DFT results

1. neutral Mg atom interacting with a neutral Re atom in vacuum, lab energies for Re on stationary Mg, classical scattering off the repulsive wall of the lowest electronic state found: scalar-relativistic r2SCAN (remark: not checked against measurements) nuclear stopping cross-section εn at an incident energy of 866 eV 676 eV Å², nuclear stopping cross-section εn at an incident energy of 2598 eV 1210 eV Å², nuclear stopping cross-section εn at an incident energy of 8661 eV 2050 eV Å², nuclear stopping cross-section εn at an incident energy of 25984 eV 3110 eV Å²
2. neutral Nb atom interacting with a neutral Lu atom in vacuum, lab energies for Nb on stationary Lu, classical scattering off the repulsive wall of the lowest electronic state found: scalar-relativistic r2SCAN (remark: not checked against measurements) nuclear stopping cross-section εn at an incident energy of 153 eV 330 eV Å², nuclear stopping cross-section εn at an incident energy of 459 eV 655 eV Å², nuclear stopping cross-section εn at an incident energy of 1531 eV 1280 eV Å², nuclear stopping cross-section εn at an incident energy of 4593 eV 2140 eV Å²
3. neutral Rb atom interacting with a neutral Ta atom in vacuum, lab energies for Rb on stationary Ta, classical scattering off the repulsive wall of the lowest electronic state found: scalar-relativistic r2SCAN (remark: not checked against measurements) nuclear stopping cross-section εn at an incident energy of 147 eV 329 eV Å², nuclear stopping cross-section εn at an incident energy of 442 eV 623 eV Å², nuclear stopping cross-section εn at an incident energy of 1472 eV 1160 eV Å², nuclear stopping cross-section εn at an incident energy of 4417 eV 1930 eV Å²
4. neutral Cl atom interacting with a neutral Lu atom in vacuum, lab energies for Cl on stationary Lu, classical scattering off the repulsive wall of the lowest electronic state found: scalar-relativistic r2SCAN (remark: not checked against measurements) nuclear stopping cross-section εn at an incident energy of 120 eV 139 eV Å², nuclear stopping cross-section εn at an incident energy of 361 eV 254 eV Å², nuclear stopping cross-section εn at an incident energy of 1203 eV 447 eV Å², nuclear stopping cross-section εn at an incident energy of 3608 eV 695 eV Å²
5. neutral Mn atom interacting with a neutral Se atom in vacuum, lab energies for Mn on stationary Se, classical scattering off the repulsive wall of the lowest electronic state found: scalar-relativistic r2SCAN (remark: not checked against measurements) nuclear stopping cross-section εn at an incident energy of 170 eV 309 eV Å², nuclear stopping cross-section εn at an incident energy of 509 eV 576 eV Å², nuclear stopping cross-section εn at an incident energy of 1696 eV 1000 eV Å², nuclear stopping cross-section εn at an incident energy of 5087 eV 1500 eV Å²
6. neutral Cr atom interacting with a neutral Rb atom in vacuum, lab energies for Cr on stationary Rb, classical scattering off the repulsive wall of the lowest electronic state found: scalar-relativistic r2SCAN (remark: not checked against measurements) nuclear stopping cross-section εn at an incident energy of 161 eV 305 eV Å², nuclear stopping cross-section εn at an incident energy of 483 eV 556 eV Å², nuclear stopping cross-section εn at an incident energy of 1608 eV 980 eV Å², nuclear stopping cross-section εn at an incident energy of 4825 eV 1450 eV Å²
7. an isolated pair of neutral Mn and Br atoms, lowest electronic state found, classical scattering by the repulsive part of the potential, Br striking Mn at rest, by laboratory energy: scalar-relativistic r2SCAN (remark: not checked against measurements) nuclear stopping cross-section εn at an incident energy of 245 eV 456 eV Å², nuclear stopping cross-section εn at an incident energy of 736 eV 846 eV Å², nuclear stopping cross-section εn at an incident energy of 2454 eV 1490 eV Å², nuclear stopping cross-section εn at an incident energy of 7363 eV 2220 eV Å²
8. neutral Rb atom interacting with a neutral W atom in vacuum, lab energies for Rb on stationary W, classical scattering off the repulsive wall of the lowest electronic state found: scalar-relativistic r2SCAN (remark: not checked against measurements) nuclear stopping cross-section εn at an incident energy of 146 eV 324 eV Å², nuclear stopping cross-section εn at an incident energy of 439 eV 619 eV Å², nuclear stopping cross-section εn at an incident energy of 1465 eV 1160 eV Å², nuclear stopping cross-section εn at an incident energy of 4395 eV 1920 eV Å²
9. neutral B atom interacting with a neutral Ge atom in vacuum, lab energies for Ge on stationary B, classical scattering off the repulsive wall of the lowest electronic state found: scalar-relativistic r2SCAN (remark: not checked against measurements) nuclear stopping cross-section εn at an incident energy of 772 eV 359 eV Å², nuclear stopping cross-section εn at an incident energy of 2316 eV 576 eV Å², nuclear stopping cross-section εn at an incident energy of 7719 eV 873 eV Å², nuclear stopping cross-section εn at an incident energy of 23156 eV 1040 eV Å²
10. an isolated pair of neutral Zr and Ru atoms, lowest electronic state found, classical scattering by the repulsive part of the potential, Ru striking Zr at rest, by laboratory energy: scalar-relativistic r2SCAN (remark: not checked against measurements) nuclear stopping cross-section εn at an incident energy of 211 eV 458 eV Å², nuclear stopping cross-section εn at an incident energy of 632 eV 935 eV Å², nuclear stopping cross-section εn at an incident energy of 2108 eV 1830 eV Å², nuclear stopping cross-section εn at an incident energy of 6324 eV 2890 eV Å²
11. an isolated pair of neutral Hf atoms, lowest electronic state found, classical scattering by the repulsive part of the potential, Hf striking Hf at rest, by laboratory energy: scalar-relativistic r2SCAN (remark: not checked against measurements) nuclear stopping cross-section εn at an incident energy of 200 eV 503 eV Å², nuclear stopping cross-section εn at an incident energy of 600 eV 1010 eV Å², nuclear stopping cross-section εn at an incident energy of 2000 eV 2060 eV Å², nuclear stopping cross-section εn at an incident energy of 6000 eV 3700 eV Å²
12. an isolated pair of neutral P and Cl atoms, lowest electronic state found, classical scattering by the repulsive part of the potential, P striking Cl at rest, by laboratory energy: scalar-relativistic r2SCAN (remark: not checked against measurements) nuclear stopping cross-section εn at an incident energy of 187 eV 301 eV Å², nuclear stopping cross-section εn at an incident energy of 562 eV 494 eV Å², nuclear stopping cross-section εn at an incident energy of 1874 eV 720 eV Å², nuclear stopping cross-section εn at an incident energy of 5621 eV 913 eV Å²
13. an isolated pair of neutral Mn and Kr atoms, lowest electronic state found, classical scattering by the repulsive part of the potential, Mn striking Kr at rest, by laboratory energy: scalar-relativistic r2SCAN (remark: not checked against measurements) nuclear stopping cross-section εn at an incident energy of 166 eV 313 eV Å², nuclear stopping cross-section εn at an incident energy of 497 eV 574 eV Å², nuclear stopping cross-section εn at an incident energy of 1656 eV 1020 eV Å², nuclear stopping cross-section εn at an incident energy of 4967 eV 1510 eV Å²
14. an isolated pair of neutral B and Cs atoms, lowest electronic state found, classical scattering by the repulsive part of the potential, B striking Cs at rest, by laboratory energy: scalar-relativistic r2SCAN (remark: not checked against measurements) nuclear stopping cross-section εn at an incident energy of 108 eV 46.7 eV Å², nuclear stopping cross-section εn at an incident energy of 324 eV 74.4 eV Å²
15. neutral Mo atom interacting with a neutral Cs atom in vacuum, lab energies for Mo on stationary Cs, classical scattering off the repulsive wall of the lowest electronic state found: scalar-relativistic r2SCAN (remark: not checked against measurements) nuclear stopping cross-section εn at an incident energy of 172 eV 476 eV Å², nuclear stopping cross-section εn at an incident energy of 517 eV 904 eV Å², nuclear stopping cross-section εn at an incident energy of 1722 eV 1640 eV Å², nuclear stopping cross-section εn at an incident energy of 5166 eV 2660 eV Å²
16. an isolated pair of neutral Al and In atoms, lowest electronic state found, classical scattering by the repulsive part of the potential, In striking Al at rest, by laboratory energy: scalar-relativistic r2SCAN (remark: not checked against measurements) nuclear stopping cross-section εn at an incident energy of 526 eV 612 eV Å², nuclear stopping cross-section εn at an incident energy of 1577 eV 1120 eV Å², nuclear stopping cross-section εn at an incident energy of 5255 eV 1870 eV Å², nuclear stopping cross-section εn at an incident energy of 15766 eV 2670 eV Å²
17. neutral Cr atom interacting with a neutral Ga atom in vacuum, lab energies for Ga on stationary Cr, classical scattering off the repulsive wall of the lowest electronic state found: scalar-relativistic r2SCAN (remark: not checked against measurements) nuclear stopping cross-section εn at an incident energy of 234 eV 412 eV Å², nuclear stopping cross-section εn at an incident energy of 702 eV 743 eV Å², nuclear stopping cross-section εn at an incident energy of 2341 eV 1260 eV Å², nuclear stopping cross-section εn at an incident energy of 7023 eV 1960 eV Å²
18. neutral Zn atom interacting with a neutral Re atom in vacuum, lab energies for Zn on stationary Re, classical scattering off the repulsive wall of the lowest electronic state found: scalar-relativistic r2SCAN (remark: not checked against measurements) nuclear stopping cross-section εn at an incident energy of 135 eV 229 eV Å², nuclear stopping cross-section εn at an incident energy of 405 eV 439 eV Å², nuclear stopping cross-section εn at an incident energy of 1351 eV 841 eV Å², nuclear stopping cross-section εn at an incident energy of 4053 eV 1430 eV Å²
19. neutral Nb atom interacting with a neutral Hf atom in vacuum, lab energies for Nb on stationary Hf, classical scattering off the repulsive wall of the lowest electronic state found: scalar-relativistic r2SCAN (remark: not checked against measurements) nuclear stopping cross-section εn at an incident energy of 152 eV 324 eV Å², nuclear stopping cross-section εn at an incident energy of 456 eV 650 eV Å², nuclear stopping cross-section εn at an incident energy of 1521 eV 1270 eV Å², nuclear stopping cross-section εn at an incident energy of 4562 eV 2130 eV Å²
20. neutral Co atom interacting with a neutral Xe atom in vacuum, lab energies for Xe on stationary Co, classical scattering off the repulsive wall of the lowest electronic state found: scalar-relativistic r2SCAN (remark: not checked against measurements) nuclear stopping cross-section εn at an incident energy of 323 eV 606 eV Å², nuclear stopping cross-section εn at an incident energy of 968 eV 1150 eV Å², nuclear stopping cross-section εn at an incident energy of 3228 eV 2120 eV Å², nuclear stopping cross-section εn at an incident energy of 9683 eV 3360 eV Å²
21. neutral Al atom interacting with a neutral Co atom in vacuum, lab energies for Co on stationary Al, classical scattering off the repulsive wall of the lowest electronic state found: scalar-relativistic r2SCAN (remark: not checked against measurements) nuclear stopping cross-section εn at an incident energy of 318 eV 386 eV Å², nuclear stopping cross-section εn at an incident energy of 955 eV 696 eV Å², nuclear stopping cross-section εn at an incident energy of 3184 eV 1110 eV Å², nuclear stopping cross-section εn at an incident energy of 9553 eV 1530 eV Å²
22. neutral H atom interacting with a neutral I atom in vacuum, lab energies for H on stationary I, classical scattering off the repulsive wall of the lowest electronic state found: scalar-relativistic r2SCAN (remark: not checked against measurements) nuclear stopping cross-section εn at an incident energy of 101 eV 1.93 eV Å², nuclear stopping cross-section εn at an incident energy of 302 eV 2.69 eV Å², nuclear stopping cross-section εn at an incident energy of 1008 eV 3.32 eV Å², nuclear stopping cross-section εn at an incident energy of 3024 eV 3.22 eV Å²
23. an isolated pair of neutral Ti and Nb atoms, lowest electronic state found, classical scattering by the repulsive part of the potential, Nb striking Ti at rest, by laboratory energy: scalar-relativistic r2SCAN (remark: not checked against measurements) nuclear stopping cross-section εn at an incident energy of 294 eV 493 eV Å², nuclear stopping cross-section εn at an incident energy of 882 eV 947 eV Å², nuclear stopping cross-section εn at an incident energy of 2941 eV 1740 eV Å², nuclear stopping cross-section εn at an incident energy of 8823 eV 2600 eV Å²
24. neutral V atom interacting with a neutral Nb atom in vacuum, lab energies for V on stationary Nb, classical scattering off the repulsive wall of the lowest electronic state found: scalar-relativistic r2SCAN (remark: not checked against measurements) nuclear stopping cross-section εn at an incident energy of 155 eV 254 eV Å², nuclear stopping cross-section εn at an incident energy of 464 eV 499 eV Å², nuclear stopping cross-section εn at an incident energy of 1548 eV 940 eV Å², nuclear stopping cross-section εn at an incident energy of 4645 eV 1420 eV Å²
25. neutral Zn atom interacting with a neutral Pb atom in vacuum, lab energies for Pb on stationary Zn, classical scattering off the repulsive wall of the lowest electronic state found: scalar-relativistic r2SCAN (remark: not checked against measurements) nuclear stopping cross-section εn at an incident energy of 417 eV 731 eV Å², nuclear stopping cross-section εn at an incident energy of 1251 eV 1430 eV Å², nuclear stopping cross-section εn at an incident energy of 4169 eV 2670 eV Å², nuclear stopping cross-section εn at an incident energy of 12507 eV 4440 eV Å²
26. neutral Zn atom interacting with a neutral Ta atom in vacuum, lab energies for Zn on stationary Ta, classical scattering off the repulsive wall of the lowest electronic state found: scalar-relativistic r2SCAN (remark: not checked against measurements) nuclear stopping cross-section εn at an incident energy of 136 eV 230 eV Å², nuclear stopping cross-section εn at an incident energy of 408 eV 442 eV Å², nuclear stopping cross-section εn at an incident energy of 1361 eV 849 eV Å², nuclear stopping cross-section εn at an incident energy of 4084 eV 1440 eV Å²
27. an isolated pair of neutral Li and V atoms, lowest electronic state found, classical scattering by the repulsive part of the potential, V striking Li at rest, by laboratory energy: scalar-relativistic r2SCAN (remark: not checked against measurements) nuclear stopping cross-section εn at an incident energy of 834 eV 274 eV Å², nuclear stopping cross-section εn at an incident energy of 2502 eV 393 eV Å², nuclear stopping cross-section εn at an incident energy of 8340 eV 520 eV Å², nuclear stopping cross-section εn at an incident energy of 25021 eV 560 eV Å²
28. an isolated pair of neutral V and Ag atoms, lowest electronic state found, classical scattering by the repulsive part of the potential, Ag striking V at rest, by laboratory energy: scalar-relativistic r2SCAN (remark: not checked against measurements) nuclear stopping cross-section εn at an incident energy of 312 eV 547 eV Å², nuclear stopping cross-section εn at an incident energy of 935 eV 1020 eV Å², nuclear stopping cross-section εn at an incident energy of 3117 eV 1880 eV Å², nuclear stopping cross-section εn at an incident energy of 9352 eV 2940 eV Å²
29. neutral Ge atom interacting with a neutral I atom in vacuum, lab energies for Ge on stationary I, classical scattering off the repulsive wall of the lowest electronic state found: scalar-relativistic r2SCAN (remark: not checked against measurements) nuclear stopping cross-section εn at an incident energy of 157 eV 354 eV Å², nuclear stopping cross-section εn at an incident energy of 472 eV 663 eV Å², nuclear stopping cross-section εn at an incident energy of 1572 eV 1230 eV Å², nuclear stopping cross-section εn at an incident energy of 4717 eV 1930 eV Å²
30. an isolated pair of neutral Mn and In atoms, lowest electronic state found, classical scattering by the repulsive part of the potential, Mn striking In at rest, by laboratory energy: scalar-relativistic r2SCAN (remark: not checked against measurements) nuclear stopping cross-section εn at an incident energy of 148 eV 289 eV Å², nuclear stopping cross-section εn at an incident energy of 444 eV 523 eV Å², nuclear stopping cross-section εn at an incident energy of 1478 eV 924 eV Å², nuclear stopping cross-section εn at an incident energy of 4435 eV 1480 eV Å²
31. neutral N atom interacting with a neutral In atom in vacuum, lab energies for In on stationary N, classical scattering off the repulsive wall of the lowest electronic state found: scalar-relativistic r2SCAN (remark: not checked against measurements) nuclear stopping cross-section εn at an incident energy of 920 eV 498 eV Å², nuclear stopping cross-section εn at an incident energy of 2759 eV 871 eV Å², nuclear stopping cross-section εn at an incident energy of 9197 eV 1450 eV Å², nuclear stopping cross-section εn at an incident energy of 27592 eV 1940 eV Å²
32. neutral Pd atom interacting with a neutral In atom in vacuum, lab energies for Pd on stationary In, classical scattering off the repulsive wall of the lowest electronic state found: scalar-relativistic r2SCAN (remark: not checked against measurements) nuclear stopping cross-section εn at an incident energy of 193 eV 509 eV Å², nuclear stopping cross-section εn at an incident energy of 578 eV 987 eV Å², nuclear stopping cross-section εn at an incident energy of 1927 eV 1840 eV Å², nuclear stopping cross-section εn at an incident energy of 5781 eV 3040 eV Å²